monoclinic barium bismuthate [C2/m]
functional: DFT-r2SCAN
ρ: 7.89 g/cc
measured: BaBiO3 (orthorhombic): density = 7.88 g/cm³

rhombohedral Ni2MnVSb2 [R3m]
functional: r2SCAN+rVV10
E_f: -0.32 eV atom⁻¹

monoclinic BaP3 [C2/m]
functional: DFT-r2SCAN
E_f: -0.84 eV atom⁻¹

monoclinic Fe2ON [Cm]
functional: r2SCAN+rVV10
ρ: 5.27 g/cc
E_coh: 5.13 eV atom⁻¹

Sr3Zn2Al2 [Immm]
functional: DFT-r2SCAN
volume: 29.7 A^3/atom

K3La(O2)3 [P63/mmc], no spin
functional: DFT-r2SCAN
volume: 22.1 A^3/atom

orthorhombic Sc3BN [Cmcm]
functional: DFT-r2SCAN
maximum magnetic moment on an individual atom: 0.17 μB
μ_0M: 0.06 T
modulus of the electron spin polarization P(E_F): 16 %
ferromagnetic stabilization energy relative to the lowest competing magnetic order: 0.1 meV per magnetic atom

ZnCN2 [Fdd2]
functional: DFT-HSE06
computed minimum vertical gap between the valence and conduction bands: 5.86 eV

Nb2Ir2GaSb [I-42d]
functional: DFT-r2SCAN
ρ: 11.12 g/cc
decomposition energy ΔE_d (compound minus competing phases): -67 meV atom⁻¹
E_coh: 6.10 eV atom⁻¹

V2Fe4BeSi [P4/mmm]
functional: DFT-PBE
ρ: 7.06 g/cc
decomposition energy ΔE_d (compound minus competing phases): -71 meV atom⁻¹
E_coh: 5.27 eV atom⁻¹
total DOS at the Fermi energy: 0.07 per eV per atom

CoO(OH) [R3m]
functional: DFT-r2SCAN
computed minimum vertical gap between the valence and conduction bands: 1.85 eV

rhombohedral PtSrF6 [R-3m]
functional: DFT-r2SCAN
compression modulus: 66 GPa